crystal, case, method, remark, result
gas-phase reaction LaF3 + H2O → LaF2(OH) + HF, -, ωB97M(2)//PBE0-D3(BJ), not checked against measurements, reaction enthalpy at 298 K 59.9 kJ mol⁻¹
metathesis reaction InCl3 + AlH3 → InHCl2 + AlH2Cl in the gas phase, -, PW6B95-D3(BJ)//ωB97X-D3(BJ), not checked against measurements, enthalpy of reaction at 298 K -74.6 kJ mol⁻¹
gas-phase abstraction Ru(C6H6)(chd) + NH2 → Ru(cyclo[CH2CHCHCHCHCH])(C6H6) + NH3, "chd: 1,3-cyclohexadiene", ωB97M-V//ωB97X-D3(BJ), this method missed its lab check on transition metals' reaction enthalpies, "enthalpy of reaction at 298 K -94.2 kJ mol⁻¹; ΔrG(100 °C, 1 bar) -95.7 kJ mol⁻¹; ΔrG(200 °C, 1 bar) -96.1 kJ mol⁻¹; ΔrG(300 °C, 1 bar) -96.6 kJ mol⁻¹; ΔrG(400 °C, 1 bar) -97.1 kJ mol⁻¹"
the gas-phase oxidative addition Ir(C2H4)(acac) + H2 → IrH2(C2H4)(acac), acac: acetylacetonate, PW6B95-D3(BJ)//ωB97X-D3(BJ), the same calculation in ωB97M-V missed its lab check on transition metals' reaction enthalpies, enthalpy of reaction at 298 K -164.3 kJ mol⁻¹
metathesis reaction ZnCl2 + AlI3 → ZnClI + AlClI2 in the gas phase, -, r2SCAN-D4//ωB97X-D3(BJ), not checked against measurements, enthalpy of reaction at 298 K -34.3 kJ mol⁻¹
gas-phase reaction cyclo[C(CH3)(SiCl3)CHCHCHCH] → cyclo[C(SiCl3)CHCHCHCH] + CH3, -, CCSD(T)//PBE0-D3(BJ), not checked against measurements, reaction enthalpy at 298 K 300.1 kJ mol⁻¹
gas-phase reaction SiH2F2 → SiHF + HF, -, rev-vdW-DF2//PBE0-D3(BJ), not checked against measurements, reaction enthalpy at 298 K 326.7 kJ mol⁻¹
gas-phase reaction Nb(OEt)5 + SiH4 → NbH(OEt)4 + SiH3(OEt), -, r2SCAN-D4//PBE0-D3(BJ), not checked against measurements, reaction enthalpy at 298 K 45.9 kJ mol⁻¹
gas-phase reaction MoCl5 + SiH(NH2)3 → MoHCl4 + SiCl(NH2)3, second reactant: a molecular model of a hydride on nitride; surface modeled: silicon nitride, ωB97M-V//ωB97X-D3(BJ), not checked against measurements, "enthalpy of reaction at 298 K -71.8 kJ mol⁻¹; ΔrG(100 °C, 1 bar) -76.3 kJ mol⁻¹; ΔrG(200 °C, 1 bar) -77.4 kJ mol⁻¹; ΔrG(300 °C, 1 bar) -78.3 kJ mol⁻¹; ΔrG(400 °C, 1 bar) -79.3 kJ mol⁻¹"
gas-phase reaction MoO2Br2 + Si(NH2)(OSiH3)3 → MoO2(NH2)Br + SiBr(OSiH3)3, second reactant: a molecular model of an amino group on oxide; surface modeled: silicon oxynitride, r2SCAN-D4//ωB97X-D3(BJ), not checked against measurements, enthalpy of reaction at 298 K 21.2 kJ mol⁻¹
gas-phase reaction between MoOF4 and HI yielding the addition product Mo(OH)F4I, -, PW6B95-D3(BJ)//ωB97X-D3(BJ), not checked against measurements, enthalpy of reaction at 298 K 59.8 kJ mol⁻¹
gas-phase reaction SiCl3(CH2CH2CH3) + Si(OH)3(Si(OH)3) → Si(OH)3(SiCl2(CH2CH2CH3)) + SiCl(OH)3, "second reactant: a molecular model of an oxygen vacancy, which is an Si-Si bond; surface modeled: silica", ωB97M-V//ωB97X-D3(BJ), not checked against measurements, "enthalpy of reaction at 298 K -16.5 kJ mol⁻¹; ΔrG(100 °C, 1 bar) -17.0 kJ mol⁻¹; ΔrG(200 °C, 1 bar) -17.2 kJ mol⁻¹; ΔrG(300 °C, 1 bar) -17.3 kJ mol⁻¹; ΔrG(400 °C, 1 bar) -17.5 kJ mol⁻¹"
gas-phase reaction AlH2I → AlI + H2, -, optB88-vdW//PBE0-D3(BJ), not checked against measurements, reaction enthalpy at 298 K 52.6 kJ mol⁻¹
silyl-transfer reaction Ti(CH3)Cl3 + Si2H6 → Ti(SiH3)Cl3 + SiH3CH3 in the gas phase, -, PW6B95-D3(BJ)//ωB97X-D3(BJ), not checked against measurements, enthalpy of reaction at 298 K 1.6 kJ mol⁻¹
gas-phase reaction Sc(OtBu)3 + H2O → Sc(OH)(OtBu)2 + tBuOH, -, ωB97M-V//PBE0-D3(BJ), not checked against measurements, "reaction enthalpy at 298 K 8.6 kJ mol⁻¹; ΔG (298 K, 1 bar) 3 kJ mol⁻¹; ΔG (500 K, 1 bar) -4 kJ mol⁻¹; ΔG (700 K, 1 bar) -11 kJ mol⁻¹"
silyl-transfer reaction MoO2Cl2 + SiHCl3 → MoO2(SiCl3)Cl + HCl in the gas phase, -, r2SCAN-D4//ωB97X-D3(BJ), "not checked against measurements; a species has a lower, rearranged form", enthalpy of reaction at 298 K 126.1 kJ mol⁻¹
gas-phase reaction TiH4 + HF → TiH3F + H2, -, PBE0-D3(BJ), not checked against measurements, reaction enthalpy at 298 K -232.2 kJ mol⁻¹; entropy of reaction at 298 K and 1 bar -10 J/(mol K)
gas-phase reaction BH2(SiMe3) → BH + SiHMe3, -, ωB97M-V//PBE0-D3(BJ), not checked against measurements, "reaction enthalpy at 298 K 312.6 kJ mol⁻¹; ΔG (298 K, 1 bar) 277 kJ mol⁻¹; ΔG (500 K, 1 bar) 252 kJ mol⁻¹; ΔG (700 K, 1 bar) 228 kJ mol⁻¹"
gas-phase reaction TiCp2Cl2 + NH3 → TiCpCl2(NH2) + CpH, -, PBE0-D3(BJ), not checked against measurements, reaction enthalpy at 298 K 38.3 kJ mol⁻¹; entropy of reaction at 298 K and 1 bar 42 J/(mol K)
gas-phase reaction SbF3 + H2O → SbF2(OH) + HF, -, ωB97M(2)//PBE0-D3(BJ), not checked against measurements, reaction enthalpy at 298 K 26.1 kJ mol⁻¹
gas-phase reaction Al(N(CH3)2)2Br → Al(N(CH3)2)Br + N(CH3)2, -, PBE0-D3(BJ), not checked against measurements, reaction enthalpy at 298 K 354.4 kJ mol⁻¹; entropy of reaction at 298 K and 1 bar 193 J/(mol K)
gas-phase reaction TiI4 → TiI3 + I, -, ωB97M(2)//PBE0-D3(BJ), not checked against measurements, reaction enthalpy at 298 K 263.1 kJ mol⁻¹
the gas-phase reaction ZrCp(NMe2)3 → ZrCpH(NMe2)2 + MeN=CH2, -, CCSD(T)//PBE0-D3(BJ), not checked against measurements, reaction enthalpy at 298 K 177.3 kJ mol⁻¹
gas-phase reaction AlH3 → AlH2 + H, -, r2SCAN-D4//PBE0-D3(BJ), not checked against measurements, reaction enthalpy at 298 K 337.1 kJ mol⁻¹